With r2SCAN, we obtain for interstitial O in amorphous In-Ga-Zn oxide (In:Ga:Zn = 2:1:1) (charge 0, as a peroxide ion, with O bonded to In at 2.19 Å, In at 2.19 Å, and O bonded to Zn at 1.94 Å, Zn at 2.04 Å) (remark: a learned potential made the glass) an O–O bond distance of 1.478 Å, a highest harmonic wavenumber of the defect with the host atoms frozen of 892 cm-1 and an average Bader charge of those O atoms of -0.71 e.
With r2SCAN, we obtain for interstitial oxygen in amorphous indium gallium zinc oxide (In:Ga:Zn = 10:1:1) (charge 0, as a peroxide ion, with O bonded to In at 2.18 Å, In at 2.26 Å, and O bonded to In at 2.16 Å, In at 2.22 Å) (remark: a learned potential made the glass) an O–O bond distance of 1.489 Å, a highest harmonic wavenumber of the defect with the host atoms frozen of 867 cm-1 and an average Bader charge of those O atoms of -0.73 e.
Calculations on the O$_{2}$ interstitial in amorphous InGaZnO$_{4}$ with a low mass density of 5.24 g cm⁻³ (charge -2, as a peroxide ion, with O bonded to In at 2.17 Å, In at 2.43 Å, and O bonded to Zn at 1.97 Å, Zn at 2.21 Å) with r2SCAN (remark: a learned potential made the glass) yield an O–O bond distance of 1.509 Å, a highest harmonic wavenumber of the defect with the host atoms frozen of 816 cm-1 and an average Bader charge of those O atoms of -0.71 e.
Calculations on O$_{2}$ as a molecular interstitial in an amorphous Ga$_{2}$O$_{3}$ matrix (charge -1, as a superoxide ion, with O bonded to Ga at 2.05 Å, Ga at 2.18 Å, and O bonded to Ga at 2.16 Å) with r2SCAN (remark: a learned potential made the glass) yield an O–O bond distance of 1.320 Å, a highest harmonic wavenumber of the defect with the host atoms frozen of 1189 cm-1 and an average Bader charge of those O atoms of -0.40 e.
With r2SCAN, we obtain for interstitial oxygen in amorphous indium gallium zinc oxide (In:Ga:Zn = 2:3:1) (charge 0, as a peroxide ion, with O bonded to Ga at 1.94 Å, In at 2.25 Å, Ga at 2.29 Å, and O bonded to In at 2.21 Å, In at 2.35 Å) (remark: a learned potential made the glass) an O–O bond distance of 1.464 Å, a highest harmonic wavenumber of the defect with the host atoms frozen of 913 cm-1 and an average Bader charge of those O atoms of -0.72 e.
Calculations on molecular O$_{2}$ trapped interstitially in an amorphous In/Ga/Zn oxide, In:Ga:Zn = 1:1:2 (charge state 0, triplet O$_{2}$, neither O atom bonded to a metal) with r2SCAN (remark: a learned potential made the glass) yield an O–O bond distance of 1.216 Å, a highest harmonic wavenumber of the defect with the host atoms frozen of 1494 cm-1 and an average Bader charge of those O atoms of -0.07 e.
With r2SCAN, we obtain for interstitial O in amorphous In-Ga-O with an In/Ga atomic ratio of 2/1 (charge 0, as a peroxide ion, with O bonded to Ga at 2.03 Å, In at 2.17 Å, In at 2.58 Å, and O bonded to Ga at 2.13 Å, In at 2.23 Å) (remark: a learned potential made the glass) an O–O bond distance of 1.480 Å, a highest harmonic wavenumber of the defect with the host atoms frozen of 889 cm-1 and an average Bader charge of those O atoms of -0.72 e.
With r2SCAN, we obtain for molecular O$_{2}$ trapped interstitially in an amorphous In/Ga/Zn oxide, In:Ga:Zn = 1:3:2 (charge -1, as a superoxide ion, with O bonded to Ga at 2.20 Å, Ga at 2.21 Å, and O bonded to no metal) (remark: a learned potential made the glass) an O–O bond distance of 1.321 Å, a highest harmonic wavenumber of the defect with the host atoms frozen of 1189 cm-1 and an average Bader charge of those O atoms of -0.40 e.